Task: estimate the r2SCAN + SOC result for free carriers (electrons) in trigonal HgCsBr$_{3}$ (P3$_{1}$21).
Answer: thermoelectric power at 600 K and a carrier density of 1e+18 cm⁻³ -498 μV/K, thermoelectric power at 600 K and a carrier density of 1e+19 cm⁻³ -302 μV/K and thermoelectric power at 600 K and a carrier density of 1e+20 cm⁻³ -129 μV/K

Task: estimate the r2SCAN + SOC result for free carriers (electrons) in alpha-KNO$_{3}$.
Answer: maximum power factor per unit relaxation time (PF/τ) at 300 K 5.5 ×10¹⁰ W/(m K² s), maximum power factor per unit relaxation time (PF/τ) at 600 K 13 ×10¹⁰ W/(m K² s) and maximum power factor per unit relaxation time (PF/τ) at 900 K 19 ×10¹⁰ W/(m K² s)

Q: What does r2SCAN meta-GGA give for KEuIrH6 (F-43m)?
A: The phonon free energy at 50 K is 146 meV/atom, the phonon free energy at 100 K is 143 meV/atom, the phonon free energy at 200 K is 134 meV/atom, the phonon free energy at 298 K is 119 meV/atom, the phonon free energy at 600 K is 51 meV/atom and the phonon free energy at 1000 K is -83 meV/atom.

Q: What does r2SCAN meta-GGA give for trigonal La$_{2}$CF$_{2}$ (P$\bar{3}$m1)?
A: The electronic contribution to the dielectric constant is 6.63, the ε$_{ion}$ is 71.2, the refractive index n is 2.57, the optical anisotropy Δn is 0.616, the normal-incidence reflectivity from ε$_{∞}$ is 0.194 and the optical polarizability is 14.2 Å³ per formula unit.